Computed values

Sc4Ru2ZnGa (R-3m), (11-20) surface, 11.4 Å film by HSE06 hybrid DFT => theoretical band gap 0.00 eV
Ni2C (I4/mcm, no. 140) by DFT (PBEsol) => volume 8.5 Å³ per atom
(110) AlNiIrZr surface (F-43m, no. 216), 4.4 Å thick film by DFT (PBEsol) => surface energy 1.78 J/m²
HfPd6Zn5 (Cmmm), neutral Pd vacancy (next to 2 Hf, 4 Pd and 6 Zn), 36-atom cell by r2SCAN meta-GGA => density of states within about 0.4 eV of the Fermi level 0.337 states/eV per atom
(100) PtY5S4 surface (I4/mmm, no. 139), 5.9 Å thick film by r2SCAN+SOC (remark: doubtful: it includes the strain energy of another functional's geometry) => surface energy 1.22 J/m²
Al5ZnS8 (I-4m2, no. 119), neutral Al vacancy (V_Al) (4-fold site), pure-element reservoirs, 28-atom supercell by r2SCAN meta-GGA => formation energy 0.27 eV
La2HfRh4Ge3 (P-4m2), neutral Hf interstitial, 30-atom cell by MVS => density of states within about 0.4 eV of the Fermi level 0.564 states/eV per atom
Ca3Zn4 (Immm) by r2SCAN+D4 (remark: doubtful: it includes the strain energy of another functional's geometry) => formation energy -0.22 eV per atom
La2RhPt3Si4 (C222), Sr substituting for La, 1 in 6 by HSE12 => density of states within about 0.4 eV of the Fermi level 0.355 states/eV per atom
Ge8Sn4SeSTe10 (Cm, no. 8) by DFT (PBEsol) => formation energy -0.18 eV per atom
MoW2NbS8 (Imm2, no. 44), Bi substitutional on W (Bi_W), 1 in every 4 substituted by GFN1-xTB (tight binding) (remark: doubtful: it relaxed to a cell whose proportions differ from the given one's by over 8%) => density of states within about 0.4 eV of the Fermi level 0.561 states/eV per atom
(10-10) Ir2B3 surface (P63/mmc, no. 194), 8.0 Å thick film by HSE12 => work function 5.27 eV